orthorhombic lead(II) zirconate, Mn$_{Zr}$ center; r2SCAN; unpaired-electron count n$_{unp}$ at a net charge of +3 2; unpaired-electron count n$_{unp}$ at a net charge of 0 3; unpaired-electron count n$_{unp}$ at a net charge of -1 4; unpaired-electron count n$_{unp}$ at a net charge of -2 5; local magnetic moment on the Mn atom in charge state +3, within its PAW sphere 2.31 Bohr magnetons; local magnetic moment on the Mn atom in charge state 0, within its PAW sphere 2.83 Bohr magnetons
rhombohedral dibismuth tritelluride (space group R$\bar{3}$m, #166), In$_{Bi}$ center; r²SCAN+rVV10; unpaired-electron count n$_{unp}$ at a net charge of 0 0.0; unpaired-electron count n$_{unp}$ at a net charge of -1 1; local magnetic moment on the In atom in charge state -1, within its PAW sphere 0.18 Bohr magnetons
cubic strontium titanium trioxide (space group Pm$\bar{3}$m, #221), Re$_{Sr}$ center; r2SCAN (remark: the spin is unsure); unpaired-electron count n$_{unp}$ at a net charge of +5 0.0; unpaired-electron count n$_{unp}$ at a net charge of +4 1; unpaired-electron count n$_{unp}$ at a net charge of +3 2; unpaired-electron count n$_{unp}$ at a net charge of +1 2; local magnetic moment on the Re atom in charge state +4, within its PAW sphere 0.82 Bohr magnetons; local magnetic moment on the Re atom in charge state +3, within its PAW sphere 1.62 Bohr magnetons
luzonite AlGa$_3$As$_4$ (space group P$\bar{4}$3m, #215), Ti$_{Ga}$ center, ordered phase of the alloy; r2SCAN (remark: the spin is unsure); unpaired-electron count n$_{unp}$ at a net charge of +1 0.0; unpaired-electron count n$_{unp}$ at a net charge of 0 1; unpaired-electron count n$_{unp}$ at a net charge of -1 2; local magnetic moment on the Ti atom in charge state 0, within its PAW sphere 0.87 Bohr magnetons; local magnetic moment on the Ti atom in charge state -1, within its PAW sphere 1.46 Bohr magnetons
cubic lanthanum sesquioxide, N$_{i}$ center; r2SCAN (remark: the spin is unsure; a lower state may be missing); unpaired-electron count n$_{unp}$ at a net charge of +3 0.0; unpaired-electron count n$_{unp}$ at a net charge of +2 1; unpaired-electron count n$_{unp}$ at a net charge of 0 1; unpaired-electron count n$_{unp}$ at a net charge of -1 0.0; unpaired-electron count n$_{unp}$ at a net charge of -3 0.0; local magnetic moment on the N atom in charge state +2, within its PAW sphere 0.43 Bohr magnetons
cubic AlIn$_3$As$_4$ (space group P$\bar{4}$3m, #215), Bi$_{In}$ center, ordered phase of the alloy; r²SCAN+rVV10; unpaired-electron count n$_{unp}$ at a net charge of +2 0.0; unpaired-electron count n$_{unp}$ at a net charge of +1 1; unpaired-electron count n$_{unp}$ at a net charge of 0 0.0; local magnetic moment on the Bi atom in charge state +1, within its PAW sphere -0.01 Bohr magnetons
cubic Al$_3$InP$_4$ (space group P$\bar{4}$3m, #215), W$_{In}$ center, ordered phase of the alloy; r2SCAN (remark: the spin is unsure); unpaired-electron count n$_{unp}$ at a net charge of +2 1; unpaired-electron count n$_{unp}$ at a net charge of +1 2; unpaired-electron count n$_{unp}$ at a net charge of -1 0.0; local magnetic moment on the W atom in charge state +2, within its PAW sphere 0.82 Bohr magnetons; local magnetic moment on the W atom in charge state +1, within its PAW sphere 1.55 Bohr magnetons
tetragonal AlGaSb$_2$ (space group P$\bar{4}$m2, #115), P$_{Al}$ center, ordered phase of the alloy; r²SCAN+rVV10; unpaired-electron count n$_{unp}$ at a net charge of +2 0.0; unpaired-electron count n$_{unp}$ at a net charge of +1 1; unpaired-electron count n$_{unp}$ at a net charge of 0 0.0; local magnetic moment on the P atom in charge state +1, within its PAW sphere 0.08 Bohr magnetons
cubic Al$_3$GaP$_4$ (space group P$\bar{4}$3m, #215), Cu$_{Ga}$ center, ordered phase of the alloy; r2SCAN (remark: the spin is unsure); unpaired-electron count n$_{unp}$ at a net charge of +1 3; unpaired-electron count n$_{unp}$ at a net charge of 0 2; unpaired-electron count n$_{unp}$ at a net charge of -1 1; unpaired-electron count n$_{unp}$ at a net charge of -2 0.0; local magnetic moment on the Cu atom in charge state +1, within its PAW sphere 0.50 Bohr magnetons; local magnetic moment on the Cu atom in charge state 0, within its PAW sphere 0.41 Bohr magnetons
orthorhombic silicon carbodiimide nitride (Si$_2$CN$_4$) (space group Aea2, #41), W$_{C}$ center; r2SCAN (remark: the spin is unsure); unpaired-electron count n$_{unp}$ at a net charge of -4 0.0; local magnetic moment on the W atom in charge state +1, within its PAW sphere 0.86 Bohr magnetons; local magnetic moment on the W atom in charge state -1, within its PAW sphere 0.71 Bohr magnetons; local magnetic moment on the W atom in charge state -3, within its PAW sphere 0.55 Bohr magnetons
cubic CdMg$_3$Te$_4$ (space group P$\bar{4}$3m, #215), Pd$_{i}$ center, ordered phase of the alloy; r²SCAN+rVV10 (remark: the spin is unsure; a lower state may be missing); unpaired-electron count n$_{unp}$ at a net charge of +1 1; unpaired-electron count n$_{unp}$ at a net charge of 0 0.0; local magnetic moment on the Pd atom in charge state +1, within its PAW sphere 0.39 Bohr magnetons
zircon-type ZrSiO$_4$, B$_{Si}$ center; r2SCAN; unpaired-electron count n$_{unp}$ at a net charge of +1 0.0; unpaired-electron count n$_{unp}$ at a net charge of 0 1; unpaired-electron count n$_{unp}$ at a net charge of -1 0.0